Relaxed structures from a DFT study of an adlayer of AlF on Al-terminated NiAl(100)

They can include metastable forms and reference structures, such as a clean host or a free molecule. Learned potentials proposed many of the starting structures, and made any amorphous part.

A slab (Al56F8Ni36), relaxed in rev-vdW-DF2 with the first 48 atoms held:
100
Lattice="10.3862 0 0 -3.9947 9.5872 0 0 0 25" pbc="T T F"
Al 1.997 0.4 6
Al 5.992 1.198 6
Al -0.399 1.997 6
Al 3.595 2.796 6
Al 7.59 3.595 6
Al 1.198 4.394 6
Al 5.193 5.193 6
Al -1.198 5.992 6
Al 2.796 6.791 6
Al 6.791 7.59 6
Al 0.399 8.389 6
Al 4.394 9.188 6
Ni 0 0 7.44
Ni 3.995 0.799 7.44
Ni 7.989 1.598 7.44
Ni 1.598 2.397 7.44
Ni 5.593 3.196 7.44
Ni -0.799 3.995 7.44
Ni 3.196 4.794 7.44
Ni 7.19 5.593 7.44
Ni 0.799 6.392 7.44
Ni 4.794 7.19 7.44
Ni -1.598 7.989 7.44
Ni 2.397 8.788 7.44
Al 1.997 0.4 8.881
Al 5.992 1.198 8.881
Al -0.399 1.997 8.881
Al 3.595 2.796 8.881
Al 7.59 3.595 8.881
Al 1.198 4.394 8.881
Al 5.193 5.193 8.881
Al -1.198 5.992 8.881
Al 2.796 6.791 8.881
Al 6.791 7.59 8.881
Al 0.399 8.389 8.881
Al 4.394 9.188 8.881
Ni 0 0 10.321
Ni 3.995 0.799 10.321
Ni 7.989 1.598 10.321
Ni 1.598 2.397 10.321
Ni 5.593 3.196 10.321
Ni -0.799 3.995 10.321
Ni 3.196 4.794 10.321
Ni 7.19 5.593 10.321
Ni 0.799 6.392 10.321
Ni 4.794 7.19 10.321
Ni -1.598 7.989 10.321
Ni 2.397 8.788 10.321
Al 2.006 0.398 11.693
Al 6.005 1.205 11.731
Al 3.61 2.809 11.735
Al 1.186 4.396 11.739
Al 5.206 5.185 11.745
Al -1.22 5.965 11.734
Al 2.786 6.792 11.73
Al 6.786 7.571 11.726
Al 0.408 8.395 11.722
Al 4.395 9.194 11.722
Al -0.413 2.011 11.755
Al 7.591 3.604 11.764
Ni 3.998 0.826 13.118
Ni 1.617 2.399 13.137
Ni 0.732 6.404 13.132
Ni 4.797 7.165 13.134
Ni -1.605 7.933 13.101
Ni -3.944 9.574 13.106
Ni 7.957 1.614 13.207
Ni 5.624 3.211 13.23
Ni -0.822 4.021 13.238
Ni 3.198 4.789 13.155
Ni 2.422 8.79 13.196
Ni 7.192 5.611 13.267
Al 2.045 0.358 14.474
Al 4.483 9.158 14.529
Al 5.89 1.246 14.589
Al -0.395 1.977 14.633
Al 1.163 4.409 14.609
Al 5.211 5.159 14.649
Al 2.72 6.732 14.57
Al 0.329 8.417 14.557
Al 3.601 2.827 14.65
Al 7.619 3.644 14.718
Al 6.73 7.582 14.678
Al -1.201 6.046 14.769
Al 2.364 8.816 16.209
Al 1.656 2.152 16.294
Al 7.872 1.632 16.383
Al -2.119 8.48 16.605
Al 4.289 6.342 16.684
Al 0.27 7.134 16.899
Al 5.509 9.007 16.967
Al 1.836 4.681 17.089
F 1.596 8.189 17.777
F 8.701 0.775 17.902
F 3.329 5.305 17.901
F 4.865 7.555 17.933
F -3.339 9.077 17.919
F 1.635 3.109 17.967
F 0.71 5.745 18.026
F -1.027 7.898 17.958

A slab (Al56F8Ni36), relaxed in rev-vdW-DF2 with the first 48 atoms held:
100
Lattice="10.3862 0 0 -3.9947 9.5872 0 0 0 25" pbc="T T F"
Al 1.997 0.4 6
Al 5.992 1.198 6
Al -0.399 1.997 6
Al 3.595 2.796 6
Al 7.59 3.595 6
Al 1.198 4.394 6
Al 5.193 5.193 6
Al -1.198 5.992 6
Al 2.796 6.791 6
Al 6.791 7.59 6
Al 0.399 8.389 6
Al 4.394 9.188 6
Ni 0 0 7.44
Ni 3.995 0.799 7.44
Ni 7.989 1.598 7.44
Ni 1.598 2.397 7.44
Ni 5.593 3.196 7.44
Ni -0.799 3.995 7.44
Ni 3.196 4.794 7.44
Ni 7.19 5.593 7.44
Ni 0.799 6.392 7.44
Ni 4.794 7.19 7.44
Ni -1.598 7.989 7.44
Ni 2.397 8.788 7.44
Al 1.997 0.4 8.881
Al 5.992 1.198 8.881
Al -0.399 1.997 8.881
Al 3.595 2.796 8.881
Al 7.59 3.595 8.881
Al 1.198 4.394 8.881
Al 5.193 5.193 8.881
Al -1.198 5.992 8.881
Al 2.796 6.791 8.881
Al 6.791 7.59 8.881
Al 0.399 8.389 8.881
Al 4.394 9.188 8.881
Ni 0 0 10.321
Ni 3.995 0.799 10.321
Ni 7.989 1.598 10.321
Ni 1.598 2.397 10.321
Ni 5.593 3.196 10.321
Ni -0.799 3.995 10.321
Ni 3.196 4.794 10.321
Ni 7.19 5.593 10.321
Ni 0.799 6.392 10.321
Ni 4.794 7.19 10.321
Ni -1.598 7.989 10.321
Ni 2.397 8.788 10.321
Al 3.612 2.805 11.739
Al 1.185 4.383 11.72
Al 5.191 5.193 11.739
Al 2.8 6.807 11.731
Al 1.991 0.393 11.754
Al 6.006 1.199 11.756
Al -0.398 1.982 11.763
Al 7.598 3.584 11.762
Al -1.213 5.989 11.751
Al 6.787 7.586 11.756
Al 0.397 8.402 11.752
Al 4.393 9.199 11.764
Ni 1.627 2.396 13.124
Ni 3.149 4.81 13.096
Ni 0.797 6.384 13.103
Ni 4.004 0.839 13.153
Ni 8.005 1.584 13.244
Ni 5.612 3.19 13.191
Ni -0.769 3.982 13.185
Ni 7.163 5.58 13.151
Ni 4.784 7.218 13.215
Ni -1.601 7.988 13.178
Ni 2.408 8.788 13.202
Ni 6.367 9.55 13.223
Al 2.02 0.395 14.615
Al 5.976 1.171 14.632
Al -0.397 1.984 14.643
Al 1.212 4.418 14.627
Al 5.127 5.223 14.56
Al -1.156 5.981 14.607
Al 2.756 6.775 14.581
Al 0.384 8.372 14.632
Al 3.609 2.873 14.658
Al 7.615 3.574 14.657
Al 6.823 7.57 14.691
Al 4.392 9.174 14.739
Al 1.512 2.392 16.371
Al 7.219 5.494 16.46
Al 4.789 4.149 16.953
Al -0.838 7.022 17.041
Al 5.646 1.726 17.13
Al 2.415 6.436 17.056
Al -1.211 9.569 17.163
Al 4.166 9.231 17.316
F 4.359 0.657 17.881
F 1.888 1.444 17.935
F 3.428 5.163 17.863
F -2.034 5.904 17.93
F 0.785 6.401 17.854
F 7.031 0.925 18.026
F 3.114 7.836 17.977
F 5.458 9.24 18.381

A slab (Al56F8Ni36), relaxed in rev-vdW-DF2 with the first 48 atoms held:
100
Lattice="10.3862 0 0 -3.9947 9.5872 0 0 0 25" pbc="T T F"
Al 1.997 0.4 6
Al 5.992 1.198 6
Al -0.399 1.997 6
Al 3.595 2.796 6
Al 7.59 3.595 6
Al 1.198 4.394 6
Al 5.193 5.193 6
Al -1.198 5.992 6
Al 2.796 6.791 6
Al 6.791 7.59 6
Al 0.399 8.389 6
Al 4.394 9.188 6
Ni 0 0 7.44
Ni 3.995 0.799 7.44
Ni 7.989 1.598 7.44
Ni 1.598 2.397 7.44
Ni 5.593 3.196 7.44
Ni -0.799 3.995 7.44
Ni 3.196 4.794 7.44
Ni 7.19 5.593 7.44
Ni 0.799 6.392 7.44
Ni 4.794 7.19 7.44
Ni -1.598 7.989 7.44
Ni 2.397 8.788 7.44
Al 1.997 0.4 8.881
Al 5.992 1.198 8.881
Al -0.399 1.997 8.881
Al 3.595 2.796 8.881
Al 7.59 3.595 8.881
Al 1.198 4.394 8.881
Al 5.193 5.193 8.881
Al -1.198 5.992 8.881
Al 2.796 6.791 8.881
Al 6.791 7.59 8.881
Al 0.399 8.389 8.881
Al 4.394 9.188 8.881
Ni 0 0 10.321
Ni 3.995 0.799 10.321
Ni 7.989 1.598 10.321
Ni 1.598 2.397 10.321
Ni 5.593 3.196 10.321
Ni -0.799 3.995 10.321
Ni 3.196 4.794 10.321
Ni 7.19 5.593 10.321
Ni 0.799 6.392 10.321
Ni 4.794 7.19 10.321
Ni -1.598 7.989 10.321
Ni 2.397 8.788 10.321
Al 1.993 0.386 11.749
Al 5.988 1.199 11.725
Al -0.383 2.01 11.745
Al 3.604 2.808 11.72
Al 2.787 6.805 11.739
Al 0.387 8.381 11.746
Al 4.398 9.18 11.739
Al 7.617 3.627 11.754
Al 1.175 4.386 11.751
Al 5.209 5.202 11.755
Al -1.214 5.982 11.778
Al 6.792 7.56 11.774
Ni 3.989 0.81 13.118
Ni 7.991 1.607 13.076
Ni 5.661 3.206 13.109
Ni 3.168 4.817 13.098
Ni 6.375 9.559 13.142
Ni 1.631 2.399 13.177
Ni 0.769 6.384 13.177
Ni 4.783 7.189 13.177
Ni -1.62 7.933 13.234
Ni 2.419 8.816 13.192
Ni -0.8 4.019 13.275
Ni 7.191 5.587 13.342
Al 3.67 2.845 14.494
Al 1.963 0.359 14.61
Al 6.003 1.204 14.607
Al -0.416 1.966 14.564
Al 2.788 6.788 14.581
Al 0.434 8.441 14.557
Al 7.598 3.546 14.687
Al 1.239 4.405 14.679
Al 5.125 5.141 14.665
Al 6.719 7.596 14.731
Al 4.398 9.244 14.661
Al -1.17 6.006 14.804
Al 1.608 2.342 16.474
Al 3.895 0.672 16.564
Al 6.458 2.581 16.873
Al -0.068 7.326 16.861
Al 9.326 1.198 16.979
Al 4.049 3.393 17.083
Al 2.964 6.337 17.052
Al 6.019 7.668 17.243
F 0.291 2.124 17.831
F 7.865 1.778 17.885
F 1.425 6.833 17.899
F 4.306 7.226 17.853
F -0.388 8.825 17.867
F 3.303 4.845 18.012
F 5.769 9.337 17.967
F 6.988 6.912 18.383

A slab (Al58F10Ni36), relaxed in rev-vdW-DF2 with the first 48 atoms held:
104
Lattice="10.3862 0 0 -3.9947 9.5872 0 0 0 25" pbc="T T F"
Al 1.997 0.4 6
Al 5.992 1.198 6
Al -0.399 1.997 6
Al 3.595 2.796 6
Al 7.59 3.595 6
Al 1.198 4.394 6
Al 5.193 5.193 6
Al -1.198 5.992 6
Al 2.796 6.791 6
Al 6.791 7.59 6
Al 0.399 8.389 6
Al 4.394 9.188 6
Ni 0 0 7.44
Ni 3.995 0.799 7.44
Ni 7.989 1.598 7.44
Ni 1.598 2.397 7.44
Ni 5.593 3.196 7.44
Ni -0.799 3.995 7.44
Ni 3.196 4.794 7.44
Ni 7.19 5.593 7.44
Ni 0.799 6.392 7.44
Ni 4.794 7.19 7.44
Ni -1.598 7.989 7.44
Ni 2.397 8.788 7.44
Al 1.997 0.4 8.881
Al 5.992 1.198 8.881
Al -0.399 1.997 8.881
Al 3.595 2.796 8.881
Al 7.59 3.595 8.881
Al 1.198 4.394 8.881
Al 5.193 5.193 8.881
Al -1.198 5.992 8.881
Al 2.796 6.791 8.881
Al 6.791 7.59 8.881
Al 0.399 8.389 8.881
Al 4.394 9.188 8.881
Ni 0 0 10.321
Ni 3.995 0.799 10.321
Ni 7.989 1.598 10.321
Ni 1.598 2.397 10.321
Ni 5.593 3.196 10.321
Ni -0.799 3.995 10.321
Ni 3.196 4.794 10.321
Ni 7.19 5.593 10.321
Ni 0.799 6.392 10.321
Ni 4.794 7.19 10.321
Ni -1.598 7.989 10.321
Ni 2.397 8.788 10.321
Al 1.974 0.404 11.745
Al 5.976 1.186 11.747
Al 3.598 2.792 11.725
Al 7.619 3.593 11.732
Al 1.199 4.373 11.737
Al 5.205 5.198 11.74
Al -1.195 5.979 11.734
Al 2.799 6.807 11.719
Al 0.401 8.399 11.722
Al 4.382 9.193 11.739
Al -0.392 2 11.755
Al 6.784 7.597 11.752
Ni 5.677 3.191 13.119
Ni 3.193 4.843 13.105
Ni 0.807 6.379 13.111
Ni -1.587 7.956 13.139
Ni 10.28 0.006 13.213
Ni 3.93 0.777 13.226
Ni 7.984 1.583 13.201
Ni 1.618 2.406 13.227
Ni -0.789 3.985 13.196
Ni 7.212 5.595 13.16
Ni 4.78 7.213 13.187
Ni 2.428 8.786 13.191
Al 3.729 2.904 14.472
Al 0.443 8.312 14.526
Al 1.856 0.331 14.567
Al 5.977 1.175 14.609
Al 1.207 4.483 14.627
Al 5.25 5.244 14.605
Al -1.224 5.932 14.649
Al 2.812 6.772 14.591
Al 6.796 7.587 14.619
Al -0.436 2.023 14.651
Al 7.583 3.568 14.654
Al 4.375 9.171 14.748
Al 1.852 2.526 16.23
Al 3.802 0.583 16.273
Al -0.576 7.29 16.74
Al 4.449 4.156 16.845
Al 5.99 1.891 17.142
Al 7.214 4.347 17.146
Al 2.43 6.542 17.075
Al 6.914 6.904 17.105
Al -0.67 2.347 17.215
Al 4.398 9.094 17.351
F 4.54 0.94 17.93
F 0.99 2.649 17.911
F 3.273 5.174 17.937
F 0.788 6.67 17.867
F 7.12 0.778 18.026
F -1.892 7.604 17.958
F 5.695 7.896 18.044
F 9.517 0.806 18.119
F 8.747 3.507 18.144
F 3.187 7.853 18.071

A slab (Al58F10Ni36), relaxed in rev-vdW-DF2 with the first 48 atoms held:
104
Lattice="10.3862 0 0 -3.9947 9.5872 0 0 0 25" pbc="T T F"
Al 1.997 0.4 6
Al 5.992 1.198 6
Al -0.399 1.997 6
Al 3.595 2.796 6
Al 7.59 3.595 6
Al 1.198 4.394 6
Al 5.193 5.193 6
Al -1.198 5.992 6
Al 2.796 6.791 6
Al 6.791 7.59 6
Al 0.399 8.389 6
Al 4.394 9.188 6
Ni 0 0 7.44
Ni 3.995 0.799 7.44
Ni 7.989 1.598 7.44
Ni 1.598 2.397 7.44
Ni 5.593 3.196 7.44
Ni -0.799 3.995 7.44
Ni 3.196 4.794 7.44
Ni 7.19 5.593 7.44
Ni 0.799 6.392 7.44
Ni 4.794 7.19 7.44
Ni -1.598 7.989 7.44
Ni 2.397 8.788 7.44
Al 1.997 0.4 8.881
Al 5.992 1.198 8.881
Al -0.399 1.997 8.881
Al 3.595 2.796 8.881
Al 7.59 3.595 8.881
Al 1.198 4.394 8.881
Al 5.193 5.193 8.881
Al -1.198 5.992 8.881
Al 2.796 6.791 8.881
Al 6.791 7.59 8.881
Al 0.399 8.389 8.881
Al 4.394 9.188 8.881
Ni 0 0 10.321
Ni 3.995 0.799 10.321
Ni 7.989 1.598 10.321
Ni 1.598 2.397 10.321
Ni 5.593 3.196 10.321
Ni -0.799 3.995 10.321
Ni 3.196 4.794 10.321
Ni 7.19 5.593 10.321
Ni 0.799 6.392 10.321
Ni 4.794 7.19 10.321
Ni -1.598 7.989 10.321
Ni 2.397 8.788 10.321
Al 2.003 0.409 11.711
Al -0.391 2.006 11.73
Al 1.209 4.379 11.749
Al -1.193 5.958 11.714
Al 2.799 6.801 11.744
Al 6.782 7.592 11.735
Al 0.412 8.403 11.733
Al 4.373 9.187 11.723
Al 5.989 1.203 11.75
Al 3.586 2.797 11.772
Al 7.593 3.599 11.753
Al 5.185 5.188 11.759
Ni 10.325 0.022 13.092
Ni -1.579 7.919 13.078
Ni 4.027 0.814 13.235
Ni 7.988 1.599 13.177
Ni 5.614 3.195 13.185
Ni -0.769 3.968 13.159
Ni 3.167 4.834 13.206
Ni 7.183 5.604 13.172
Ni 0.814 6.373 13.164
Ni 4.789 7.205 13.19
Ni 2.415 8.803 13.211
Ni 1.577 2.402 13.261
Al 1.954 0.277 14.401
Al -1.204 5.951 14.547
Al 3.642 2.895 14.648
Al 7.586 3.574 14.649
Al 6.795 7.583 14.64
Al 0.423 8.334 14.576
Al 4.431 9.177 14.626
Al 6.059 1.199 14.703
Al -0.453 1.962 14.652
Al 1.172 4.456 14.699
Al 5.197 5.224 14.652
Al 2.818 6.804 14.654
Al 3.861 0.717 16.274
Al 1.611 2.285 16.341
Al -1.1 7.582 16.645
Al -3.45 9.346 16.651
Al 8.1 5.011 16.803
Al 8.052 0.036 17.105
Al 5.932 2.255 17.207
Al 5.66 4.767 17.178
Al 3.29 6.63 17.159
Al 0.725 4.925 17.279
F 0.016 6.71 17.783
F -2.225 8.457 17.819
F 4.642 1.079 17.93
F 1.37 3.261 17.899
F -0.9 4.389 17.901
F 3.281 8.242 18.029
F 5.66 9.493 17.994
F 7.334 1.35 18.088
F 2.155 5.653 18.179
F 4.666 6.002 18.155

A slab (Al58F10Ni36), relaxed in rev-vdW-DF2 with the first 48 atoms held:
104
Lattice="10.3862 0 0 -3.9947 9.5872 0 0 0 25" pbc="T T F"
Al 1.997 0.4 6
Al 5.992 1.198 6
Al -0.399 1.997 6
Al 3.595 2.796 6
Al 7.59 3.595 6
Al 1.198 4.394 6
Al 5.193 5.193 6
Al -1.198 5.992 6
Al 2.796 6.791 6
Al 6.791 7.59 6
Al 0.399 8.389 6
Al 4.394 9.188 6
Ni 0 0 7.44
Ni 3.995 0.799 7.44
Ni 7.989 1.598 7.44
Ni 1.598 2.397 7.44
Ni 5.593 3.196 7.44
Ni -0.799 3.995 7.44
Ni 3.196 4.794 7.44
Ni 7.19 5.593 7.44
Ni 0.799 6.392 7.44
Ni 4.794 7.19 7.44
Ni -1.598 7.989 7.44
Ni 2.397 8.788 7.44
Al 1.997 0.4 8.881
Al 5.992 1.198 8.881
Al -0.399 1.997 8.881
Al 3.595 2.796 8.881
Al 7.59 3.595 8.881
Al 1.198 4.394 8.881
Al 5.193 5.193 8.881
Al -1.198 5.992 8.881
Al 2.796 6.791 8.881
Al 6.791 7.59 8.881
Al 0.399 8.389 8.881
Al 4.394 9.188 8.881
Ni 0 0 10.321
Ni 3.995 0.799 10.321
Ni 7.989 1.598 10.321
Ni 1.598 2.397 10.321
Ni 5.593 3.196 10.321
Ni -0.799 3.995 10.321
Ni 3.196 4.794 10.321
Ni 7.19 5.593 10.321
Ni 0.799 6.392 10.321
Ni 4.794 7.19 10.321
Ni -1.598 7.989 10.321
Ni 2.397 8.788 10.321
Al 6 1.202 11.721
Al -0.37 2.001 11.719
Al 3.603 2.783 11.74
Al 7.586 3.598 11.735
Al 1.188 4.396 11.734
Al 5.186 5.21 11.738
Al -1.232 5.993 11.732
Al 2.787 6.802 11.717
Al 4.401 9.161 11.745
Al 2.02 0.406 11.752
Al 6.776 7.574 11.757
Al 0.405 8.401 11.754
Ni 8.069 1.602 13.089
Ni 3.168 4.795 13.11
Ni 0.712 6.37 13.136
Ni 1.604 2.423 13.206
Ni 5.598 3.212 13.15
Ni -0.809 4.001 13.165
Ni 7.178 5.56 13.209
Ni -1.598 8 13.194
Ni 2.406 8.81 13.185
Ni -3.98 9.572 13.173
Ni 4.054 0.801 13.252
Ni 4.756 7.181 13.298
Al 6.153 1.252 14.495
Al 2.67 6.774 14.47
Al 1.994 0.417 14.608
Al -0.373 1.998 14.578
Al 3.549 2.865 14.587
Al 5.184 5.131 14.598
Al 6.82 7.605 14.633
Al 7.647 3.583 14.669
Al 1.147 4.411 14.678
Al -1.252 6.012 14.654
Al 0.372 8.348 14.688
Al 4.446 9.258 14.677
Al 4.237 1.011 16.35
Al 4.717 7.099 16.365
Al 2.41 8.782 16.451
Al 2.284 5.593 16.787
Al 6.659 2.414 16.86
Al 4.578 3.821 16.868
Al -0.811 2.058 17.048
Al -0.515 5.179 16.979
Al 7.473 6.837 17.033
Al 1.67 0.257 17.126
F 3.159 0.874 17.938
F -0.456 3.612 17.92
F 3.206 4.488 17.944
F 0.872 5.926 17.933
F 5.877 6.729 17.9
F 8.033 1.785 17.961
F -2.37 8.293 18.02
F 0.351 1.069 18.079
F -1.918 5.739 18.088
F 2.347 8.807 18.151

A slab (Al58F10Ni36), relaxed in rev-vdW-DF2 with the first 48 atoms held:
104
Lattice="10.3862 0 0 -3.9947 9.5872 0 0 0 25" pbc="T T F"
Al 1.997 0.4 6
Al 5.992 1.198 6
Al -0.399 1.997 6
Al 3.595 2.796 6
Al 7.59 3.595 6
Al 1.198 4.394 6
Al 5.193 5.193 6
Al -1.198 5.992 6
Al 2.796 6.791 6
Al 6.791 7.59 6
Al 0.399 8.389 6
Al 4.394 9.188 6
Ni 0 0 7.44
Ni 3.995 0.799 7.44
Ni 7.989 1.598 7.44
Ni 1.598 2.397 7.44
Ni 5.593 3.196 7.44
Ni -0.799 3.995 7.44
Ni 3.196 4.794 7.44
Ni 7.19 5.593 7.44
Ni 0.799 6.392 7.44
Ni 4.794 7.19 7.44
Ni -1.598 7.989 7.44
Ni 2.397 8.788 7.44
Al 1.997 0.4 8.881
Al 5.992 1.198 8.881
Al -0.399 1.997 8.881
Al 3.595 2.796 8.881
Al 7.59 3.595 8.881
Al 1.198 4.394 8.881
Al 5.193 5.193 8.881
Al -1.198 5.992 8.881
Al 2.796 6.791 8.881
Al 6.791 7.59 8.881
Al 0.399 8.389 8.881
Al 4.394 9.188 8.881
Ni 0 0 10.321
Ni 3.995 0.799 10.321
Ni 7.989 1.598 10.321
Ni 1.598 2.397 10.321
Ni 5.593 3.196 10.321
Ni -0.799 3.995 10.321
Ni 3.196 4.794 10.321
Ni 7.19 5.593 10.321
Ni 0.799 6.392 10.321
Ni 4.794 7.19 10.321
Ni -1.598 7.989 10.321
Ni 2.397 8.788 10.321
Al 1.972 0.398 11.719
Al -0.42 1.991 11.747
Al 1.223 4.373 11.717
Al -1.2 5.979 11.709
Al 2.83 6.775 11.717
Al 6.757 7.61 11.724
Al 0.4 8.392 11.706
Al 6.002 1.208 11.762
Al 3.618 2.798 11.758
Al 7.579 3.602 11.768
Al 5.212 5.186 11.766
Al 4.375 9.213 11.759
Ni 3.945 0.794 13.137
Ni -0.741 3.973 13.133
Ni 0.873 6.386 13.091
Ni -1.661 7.959 13.098
Ni 10.339 0.04 13.186
Ni 1.597 2.365 13.184
Ni 3.221 4.761 13.18
Ni 7.178 5.705 13.229
Ni 4.787 7.206 13.185
Ni 2.414 8.702 13.207
Ni 7.962 1.624 13.329
Ni 5.62 3.233 13.317
Al -1.042 5.972 14.492
Al 0.296 8.38 14.474
Al 2.001 0.339 14.576
Al 5.876 1.103 14.565
Al 7.683 3.768 14.6
Al 1.225 4.392 14.59
Al -0.352 2.044 14.696
Al 3.509 2.752 14.698
Al 5.16 5.286 14.719
Al 2.804 6.68 14.653
Al 6.767 7.727 14.663
Al 4.429 9.142 14.707
Al 7.902 1.808 16.306
Al 5.539 3.053 16.338
Al 7.481 5.876 16.32
Al 2.156 8.625 16.252
Al 1.409 2.743 16.715
Al -0.742 7.542 16.698
Al 1.643 5.543 16.96
Al 1.51 0.27 17.114
Al 4.884 5.588 17.394
Al 4.727 8.92 17.375
F 0.44 6.619 17.834
F 8.391 1.081 17.94
F 2.877 8.705 17.92
F 5.019 3.822 17.959
F 1.098 4.085 17.976
F 3.148 5.553 17.999
F 6.709 5.637 17.958
F -1.325 8.709 18.004
F 6.44 9.206 17.986
F 4.891 7.276 18.123

A slab (Al59F11Ni36), relaxed in rev-vdW-DF2 with the first 48 atoms held:
106
Lattice="10.3862 0 0 -3.9947 9.5872 0 0 0 25" pbc="T T F"
Al 1.997 0.4 6
Al 5.992 1.198 6
Al -0.399 1.997 6
Al 3.595 2.796 6
Al 7.59 3.595 6
Al 1.198 4.394 6
Al 5.193 5.193 6
Al -1.198 5.992 6
Al 2.796 6.791 6
Al 6.791 7.59 6
Al 0.399 8.389 6
Al 4.394 9.188 6
Ni 0 0 7.44
Ni 3.995 0.799 7.44
Ni 7.989 1.598 7.44
Ni 1.598 2.397 7.44
Ni 5.593 3.196 7.44
Ni -0.799 3.995 7.44
Ni 3.196 4.794 7.44
Ni 7.19 5.593 7.44
Ni 0.799 6.392 7.44
Ni 4.794 7.19 7.44
Ni -1.598 7.989 7.44
Ni 2.397 8.788 7.44
Al 1.997 0.4 8.881
Al 5.992 1.198 8.881
Al -0.399 1.997 8.881
Al 3.595 2.796 8.881
Al 7.59 3.595 8.881
Al 1.198 4.394 8.881
Al 5.193 5.193 8.881
Al -1.198 5.992 8.881
Al 2.796 6.791 8.881
Al 6.791 7.59 8.881
Al 0.399 8.389 8.881
Al 4.394 9.188 8.881
Ni 0 0 10.321
Ni 3.995 0.799 10.321
Ni 7.989 1.598 10.321
Ni 1.598 2.397 10.321
Ni 5.593 3.196 10.321
Ni -0.799 3.995 10.321
Ni 3.196 4.794 10.321
Ni 7.19 5.593 10.321
Ni 0.799 6.392 10.321
Ni 4.794 7.19 10.321
Ni -1.598 7.989 10.321
Ni 2.397 8.788 10.321
Al 1.998 0.387 11.749
Al 5.989 1.194 11.733
Al -0.408 2.008 11.738
Al 3.601 2.781 11.719
Al 1.164 4.406 11.726
Al 5.229 5.183 11.735
Al 2.794 6.815 11.716
Al 4.393 9.174 11.729
Al 7.602 3.611 11.755
Al -1.218 6.003 11.785
Al 6.826 7.57 11.77
Al 0.38 8.387 11.751
Ni 3.151 4.808 13.02
Ni 8.001 1.552 13.146
Ni 1.578 2.397 13.124
Ni 4.842 7.183 13.116
Ni -0.002 0.008 13.157
Ni 3.992 0.784 13.173
Ni 5.625 3.162 13.156
Ni -0.807 4.036 13.206
Ni 0.801 6.423 13.183
Ni 2.359 8.805 13.16
Ni -1.582 7.994 13.288
Ni 7.229 5.552 13.403
Al 3.545 2.836 14.511
Al 5.012 5.169 14.495
Al 2.833 6.818 14.522
Al 5.988 1.171 14.632
Al 7.648 3.405 14.621
Al 1.199 4.352 14.588
Al 4.419 9.2 14.586
Al 1.958 0.437 14.651
Al -0.405 1.993 14.655
Al 6.753 7.659 14.69
Al 0.414 8.408 14.723
Al -1.093 6.032 14.78
Al 6.947 5.338 16.148
Al 3.562 1.27 16.658
Al 4.771 3.742 16.738
Al 2.25 5.411 16.671
Al 3.463 8.288 16.765
Al 0.771 1.421 16.962
Al 8.878 3.315 17.049
Al 6.22 1.655 17.226
Al 6.549 7.8 17.325
Al 1.049 8.888 17.312
Al -0.729 6.435 17.444
F 3.494 4.677 17.769
F 6.406 5.97 17.802
F 2.275 1.761 17.933
F 0.944 5.576 17.879
F -3.694 9.539 17.918
F -0.11 2.629 18.022
F -2.168 7.499 18.044
F 4.815 7.887 17.971
F 7.775 2.222 18.052
F -1.42 4.841 18.157
F 0.156 7.755 18.438

A slab (Al59F11Ni36), relaxed in rev-vdW-DF2 with the first 48 atoms held:
106
Lattice="10.3862 0 0 -3.9947 9.5872 0 0 0 25" pbc="T T F"
Al 1.997 0.4 6
Al 5.992 1.198 6
Al -0.399 1.997 6
Al 3.595 2.796 6
Al 7.59 3.595 6
Al 1.198 4.394 6
Al 5.193 5.193 6
Al -1.198 5.992 6
Al 2.796 6.791 6
Al 6.791 7.59 6
Al 0.399 8.389 6
Al 4.394 9.188 6
Ni 0 0 7.44
Ni 3.995 0.799 7.44
Ni 7.989 1.598 7.44
Ni 1.598 2.397 7.44
Ni 5.593 3.196 7.44
Ni -0.799 3.995 7.44
Ni 3.196 4.794 7.44
Ni 7.19 5.593 7.44
Ni 0.799 6.392 7.44
Ni 4.794 7.19 7.44
Ni -1.598 7.989 7.44
Ni 2.397 8.788 7.44
Al 1.997 0.4 8.881
Al 5.992 1.198 8.881
Al -0.399 1.997 8.881
Al 3.595 2.796 8.881
Al 7.59 3.595 8.881
Al 1.198 4.394 8.881
Al 5.193 5.193 8.881
Al -1.198 5.992 8.881
Al 2.796 6.791 8.881
Al 6.791 7.59 8.881
Al 0.399 8.389 8.881
Al 4.394 9.188 8.881
Ni 0 0 10.321
Ni 3.995 0.799 10.321
Ni 7.989 1.598 10.321
Ni 1.598 2.397 10.321
Ni 5.593 3.196 10.321
Ni -0.799 3.995 10.321
Ni 3.196 4.794 10.321
Ni 7.19 5.593 10.321
Ni 0.799 6.392 10.321
Ni 4.794 7.19 10.321
Ni -1.598 7.989 10.321
Ni 2.397 8.788 10.321
Al 2.032 0.393 11.717
Al 6.01 1.174 11.735
Al -0.402 2.022 11.742
Al 3.59 2.78 11.7
Al 1.141 4.392 11.736
Al 5.197 5.222 11.72
Al 4.399 9.188 11.74
Al 7.588 3.625 11.753
Al -1.225 5.968 11.78
Al 2.796 6.803 11.763
Al 6.791 7.559 11.751
Al 0.426 8.387 11.757
Ni 1.632 2.397 13.141
Ni 5.546 3.186 13.067
Ni 3.133 4.74 13.066
Ni -3.9 9.585 13.084
Ni 4.002 0.814 13.187
Ni 8.006 1.634 13.175
Ni 0.76 6.374 13.222
Ni -1.564 7.976 13.186
Ni 4.778 7.234 13.266
Ni 2.445 8.789 13.294
Ni -0.875 3.976 13.359
Ni 7.174 5.63 13.36
Al 5.041 5.158 14.44
Al 4.51 9.291 14.549
Al 5.924 1.268 14.581
Al -0.251 1.836 14.59
Al 7.393 3.572 14.608
Al 1.206 4.351 14.603
Al 6.827 7.725 14.637
Al 0.391 8.377 14.636
Al 2.085 0.367 14.66
Al 3.557 2.801 14.692
Al 2.748 6.673 14.677
Al -1.17 6.031 14.773
Al -1.006 3.549 16.288
Al 2.462 8.898 16.332
Al 6.88 5.769 16.409
Al 4.763 7.391 16.458
Al 4.846 3.936 16.745
Al 7.09 2.023 16.85
Al 1.67 1.603 16.919
Al 2.015 4.707 17
Al 9.166 0.547 17.07
Al -0.215 9.103 17.058
Al -0.818 6.061 17.439
F 5.762 2.861 17.912
F 1.672 3.13 17.925
F 3.61 4.724 17.903
F 1.408 9.132 17.912
F 3.009 0.842 18.008
F 0.347 0.888 17.97
F -0.853 4.266 17.988
F 1.002 5.874 17.969
F 7.803 6.034 18.013
F 5.134 8.52 17.971
F -0.772 7.741 18.134
